First-principles data

compound & symmetry & case & theory & volume [Å³ per atom] \\
\hline
ErNi2Al3 & P6/mmm & - & PBE & 15.7 \\
In$_2$Ni$_3$Sb$_2$ & No. 12 & +1.5% biaxial strain parallel to (001) & PBEsol & 17.9 \\